DFT results

1. ZrTi2NbN4 in R3m, (11-20) surface, 7.7 Å film: r²SCAN (remark: doubtful: it includes the strain energy of another functional's geometry) surface energy 2.66 J/m2
2. (110)-oriented NiRu surface in P4/mmm, tetragonal, 5.4 Å film: r²SCAN (remark: doubtful: it includes the strain energy of another functional's geometry) surface energy 2.82 J/m2
3. (010)-oriented Na2CoSnO4 surface in C2/m, monoclinic, 4.7 Å film: CHGNet 0.3.0 (machine-learned potential) surface energy 0.75 J/m2
4. Pr in P63/mmc, (0001) surface, 8.3 Å film: r2SCAN+rVV10 (remark: doubtful) surface energy 0.56 J/m2
5. (001)-oriented Cu surface in Fm-3m, cubic, 8.9 Å film: GGA-PBEsol surface energy 1.77 J/m2 [measured: Cu (Fm-3m): mean surface energy = 1.65 J/m² (solid-vapour)]
6. (11-20)-oriented ScIn2GaN4 surface in R-3m, rhombohedral, 6.4 Å film: DFT-LDA (remark: doubtful: it includes the strain energy of another functional's geometry) surface energy 1.89 J/m2
7. (100)-oriented AuIn4 surface in C2/m, monoclinic, 9.2 Å film: GGA-PBEsol surface energy 0.51 J/m2
8. (11-20)-oriented YLuO3 surface in P-3m1, trigonal, 3.6 Å film: PET-OMAD-S (machine-learned potential) surface energy 1.11 J/m2
9. (11-20)-oriented CuFe surface in R-3m, rhombohedral, 7.4 Å film: EAM (force field) surface energy 1.70 J/m2
10. hcp Pb in P63/mmc, (10-10) surface, 17.9 Å film: MACE-MPA-0 (machine-learned potential) surface energy 0.27 J/m2 [measured: Pb (fcc, Fm-3m): mean surface energy = 0.61 J/m² (value for 0 K)]
11. (11-20)-oriented KBiS2 surface in R-3m, rhombohedral, 10.4 Å film: PBEsol+D3(BJ) (remark: doubtful: it includes the strain energy of another functional's geometry) surface energy 0.80 J/m2
12. (11-20)-oriented PdNi surface in P-6m2, hexagonal, 8.1 Å film: MEAM (force field) surface energy 1.56 J/m2
13. (001)-oriented Ti3O5 surface in Cmcm, orthorhombic, 14.6 Å film: DFT-LDA surface energy 1.34 J/m2
14. (010)-oriented Si4C3Ge surface in Cm, monoclinic, 6.4 Å film: GGA-PBEsol surface energy 1.17 J/m2
15. CoAg in R-3m, (11-20) surface, 8.1 Å film: WC (remark: doubtful: it includes the strain energy of another functional's geometry) surface energy 1.54 J/m2
16. (010)-oriented α-Bi2O3 surface in P21/c, monoclinic, 4.0 Å film: rSCAN (remark: doubtful: it includes the strain energy of another functional's geometry) surface energy 0.27 J/m2